Computed values

PBE predicts that the (010) facet of C5Ta4V [#71] (slab thickness = 8.8 Å) has a theoretical band gap of 0.0 eV.
SCAN gives NaLaTe2 [R-3m] a theoretical band gap of 1.8 eV.
PBE predicts that AlInN3Sc [#44] has a theoretical band gap of 1.9 eV.
LDA predicts that the (100) facet of ordered SnS0.5Se0.5 [#31] (slab thickness = 4.1 Å) has a theoretical band gap of 0.8 eV.